r²SCAN predicts that ordered CsVI1.5Br1.5 in P-6m2, hexagonal (superlattice with 1/1 periodicity) has a density of 4.390 g/cm³, a mean distance to the nearest neighbour of 2.987 Å, a lattice constant a of 8.011 Å, a lattice constant c of 6.726 Å, a mean distance from Br to its 2 nearest neighbours of 2.659 Å and a mean distance from I to its 2 nearest neighbours of 2.854 Å.
PBEsol predicts that FeNiB2 in P21/m, monoclinic (superlattice with 2/2 periodicity) has a density of 7.363 g/cm³, a mean distance to the nearest neighbour of 1.944 Å, a lattice constant a of 3.921 Å, a lattice constant b of 3.016 Å, a lattice constant c of 5.195 Å and a β of the conventional cell of 91.66 °.
HSE06@PBE gives a freestanding sheet of ordered InSe0.5S0.5 a calculated smallest direct gap of 2.588 eV.
PBE+D3(BJ) gives a freestanding sheet of WSeTe (bilayer, 180° twist, Te above a hollow site) (remark: doubtful) an electron affinity of 4.3 eV.
LDA gives a freestanding sheet of CoO2 (bilayer, parallel stacking, O over O) a magnetic moment of 0.3 μB per atom.
PBEsol gives TiSnSe4 in P2221, orthorhombic (superlattice with 2/2 periodicity) a mean distance from Ti to its 4 nearest neighbours of 2.393 Å.
PET-OMAD-S (machine-learned potential) predicts that ZrTiNbN3 in P3m1, trigonal has a bulk modulus of 265 GPa.
PBE gives NbVO4 in Pmn21, orthorhombic (superlattice with 2/2 periodicity) a magnetic moment of 0.3 μB per atom.